Simulation summary

[HSE06 on r2SCAN+rVV10 geometries] TiO2 (anatase, 8 f.u.) with W on 1 of the Ti sites and N on 2 of the O sites, stress-free, lowest-energy arrangement identified (remark: the same calculation in r2SCAN+rVV10 missed its lab check; these methods wrongly put other TiO2 phases below rutile): energy relative to the rutile phase = -102.9 meV per formula unit
[DFT (PBEsol)] α-PbO2 phase of TiO2 with 2 silicon in place of titanium per 8 formula units, a single unstressed quasi-random cell (remark: the same calculation in r2SCAN+rVV10 missed its lab check; these methods wrongly put other TiO2 phases below rutile; the α-PbO2-type cell's phonons weren't tested): energy relative to the rutile phase = -26.5 meV per formula unit